First-principles data

| compound | method | remark | result |
|---|---|---|---|
| a-Ge0.41As0.2Te0.31Se0.08 | r2SCAN+rVV10 | a learned potential made the glass | specific heat capacity in the harmonic approximation at 500 K 0.271 J/g·K; specific heat capacity in the harmonic approximation at 600 K 0.272 J/g·K |
| a-Sn0.67Zn0.33Ox | r2SCAN+rVV10 | a learned potential made the glass | specific heat capacity in the harmonic approximation at 500 K 0.468 J/g·K; specific heat capacity in the harmonic approximation at 600 K 0.483 J/g·K |
| a-Si0.63Al0.27B0.1O1.81 | r2SCAN+rVV10 | a learned potential made the glass | specific heat capacity in the harmonic approximation at 100 K 0.266 J/g·K; specific heat capacity in the harmonic approximation at 150 K 0.423 J/g·K; specific heat capacity in the harmonic approximation at 200 K 0.556 J/g·K; specific heat capacity in the harmonic approximation at 250 K 0.668 J/g·K; specific heat capacity in the harmonic approximation at 300 K 0.761 J/g·K; specific heat capacity in the harmonic approximation at 400 K 0.903 J/g·K |
| a-In0.84Sn0.06Ga0.05Zn0.05O1.51 | r2SCAN+rVV10 | a learned potential made the glass | specific heat capacity in the harmonic approximation at 500 K 0.424 J/g·K; specific heat capacity in the harmonic approximation at 600 K 0.435 J/g·K |
| a-Hf0.58Zr0.23La0.19O1.91 | r2SCAN+rVV10 | a learned potential made the glass | specific heat capacity in the harmonic approximation at 100 K 0.135 J/g·K; specific heat capacity in the harmonic approximation at 150 K 0.199 J/g·K; specific heat capacity in the harmonic approximation at 200 K 0.248 J/g·K; specific heat capacity in the harmonic approximation at 250 K 0.284 J/g·K; specific heat capacity in the harmonic approximation at 300 K 0.310 J/g·K; specific heat capacity in the harmonic approximation at 400 K 0.342 J/g·K |
| amorphous Ge44Sb14Se29Te13 | r2SCAN+rVV10 | a learned potential made the glass | specific heat capacity in the harmonic approximation at 100 K 0.204 J/g·K; specific heat capacity in the harmonic approximation at 150 K 0.240 J/g·K; specific heat capacity in the harmonic approximation at 200 K 0.256 J/g·K; specific heat capacity in the harmonic approximation at 250 K 0.265 J/g·K; specific heat capacity in the harmonic approximation at 300 K 0.270 J/g·K; specific heat capacity in the harmonic approximation at 400 K 0.275 J/g·K |
| a-Sb0.4Se0.38S0.22 | r2SCAN+rVV10 | a learned potential made the glass | specific heat capacity in the harmonic approximation at 500 K 0.285 J/g·K; specific heat capacity in the harmonic approximation at 600 K 0.287 J/g·K |
| Zr0.65Au0.13Ni0.12Si0.1 amorphous alloy | r²SCAN | a learned potential made the glass | specific heat capacity in the harmonic approximation at 500 K 0.258 J/g·K; specific heat capacity in the harmonic approximation at 600 K 0.260 J/g·K |